Computed values

Compound, Space group, Functional, Resistivity ρ at 300 K [uOhm cm]
Ag2ZnMg3, No. 123, GGA-PBEsol, 6.1